Simulation summary

| Compound | Case | Method | Remark | Result |
|---|---|---|---|---|
| the gas-phase reaction Ta(iPr)F4 → TaHF4 + propene | - | r²SCAN-D4//PBE0-D3(BJ) | not checked against measurements; the saddle lies below the separated products | ΔH‡ (298 K), one step 132.6 kJ/mol |
| the gas-phase reaction SiH3Cl + HF → SiH2FCl + H2 | - | CCSD(T)//PBE0-D3(BJ) | not checked against measurements; the barrier from the reactants' complex may be much higher | enthalpy of activation, ΔH‡, at T = 298 K for a single step, with separated reactants as the zero of enthalpy 125.8 kJ/mol |
| gas-phase reaction SnH3(OiPr) → SnH4 + Me2CO | - | ωB97M(2)//PBE0-D3(BJ) | not checked against measurements | ΔH‡ (298 K), one step 209.3 kJ/mol |
| gas-phase ligand exchange MoH2Cp2 + SiH3N(CH3)2 → MoH(N(CH3)2)Cp2 + SiH4 | - | ωB97M-V//ωB97X-D3(BJ) | not checked against measurements; part of the path wasn't followed, so the barrier may be higher | enthalpic barrier at 298 K from infinitely separated reactants along the singlet reaction path 236.3 kJ/mol |
| gas-phase reaction NiI2 + SiH4 → NiHI + SiH3I | - | ωB97M(2)//PBE0-D3(BJ) | not checked against measurements; the saddle lies below the separated products; oxidative addition wasn't searched | enthalpy of activation, ΔH‡, at T = 298 K for a single step, with separated reactants as the zero of enthalpy 70.0 kJ/mol |
| gas-phase reaction ZnMe(NEtMe) → ZnMe(NHMe) + C2H4 | - | r²SCAN-D4//PBE0-D3(BJ) | not checked against measurements | ΔH‡ (298 K), one step 253.0 kJ/mol |
| gas-phase reaction Al(CH3)3 + SiF(OSiH3)3 → Al(CH3)2F + Si(CH3)(OSiH3)3 | second reactant: a molecular model of a fluoride; surface modeled: silica | r²SCAN-D4//ωB97X-D3(BJ) | not checked against measurements | enthalpic barrier at 298 K from infinitely separated reactants along the singlet reaction path 33.7 kJ/mol |
| gas-phase reaction AsH2(NMe2) → AsH + HNMe2 | - | r²SCAN-D4//PBE0-D3(BJ) | not checked against measurements; the products need a change of spin | ΔH‡ (298 K), one step 161.2 kJ/mol |
| gas-phase reaction SiFI3 → SiFI + I2 | - | PBE0-D3(BJ) | the same calculation in ωB97M-V missed its lab check on main-group barriers | enthalpy of activation at 298 K for a single step 293.4 kJ/mol; activation entropy at 298 K and 1 bar (one step) 19 J/(mol K) |
| the gas-phase oxidative addition NbCp(CO)3 + NH3 → NbH(NH2)Cp(CO)3 | - | ωB97M-V//ωB97X-D3(BJ) | this method missed its lab check on activation energies | enthalpic barrier at 298 K from infinitely separated reactants along the singlet reaction path 30.5 kJ/mol |
| gas-phase reaction Pt(CH3)3Cp → Pt(CH3)Cp + C2H6 | - | r²SCAN-D4//PBE0-D3(BJ) | the same calculation in ωB97M-V missed its lab check on main-group barriers | enthalpy of activation at 298 K for a single step 194.7 kJ/mol |
| gas-phase reaction Al(N(CH3)2)2Cp → Al(CH3NCH2)Cp + HN(CH3)2 | - | r²SCAN+rVV10//PBE0-D3(BJ) | the same calculation in ωB97M-V missed its lab check on main-group barriers; the saddle lies below the separated products | enthalpy of activation at 298 K for a single step 196.3 kJ/mol |
| the gas-phase silylation MoH2Cp2 + SiH2Cl2 → MoH(SiHCl2)Cp2 + H2 | - | ωB97M-V//ωB97X-D3(BJ) | not checked against measurements | enthalpic barrier at 298 K from infinitely separated reactants along the singlet reaction path 158.8 kJ/mol |
| gas-phase abstraction pathway from GaF3 + SiH3 to GaF2 + SiH3F | - | PW6B95-D3(BJ)//ωB97X-D3(BJ) | the same calculation in ωB97M-V missed its lab check on activation energies | activation enthalpy at 298 K relative to the separated reactants on the doublet surface -47.3 kJ/mol |
| the gas-phase reaction Al(iPr-amd)(CH3)2 → Al(CH3CH(CH2)NC(CH3)NCH(CH3)CH3)(CH3) + CH4 | iPr-amd: N,N'-diisopropylacetamidinate | RPBE//PBE0-D3(BJ) | the same calculation in ωB97M-V missed its lab check on main-group barriers | enthalpy of activation at 298 K for a single step 260.1 kJ/mol |
| gas-phase silyl group transfer between HfF4 and SiH4 producing Hf(SiH3)F3 and HF | - | PBE0-D3(BJ)//ωB97X-D3(BJ) | not checked against measurements; the saddle lies below the separated products | enthalpic barrier at 298 K from infinitely separated reactants along the singlet reaction path 180.7 kJ/mol |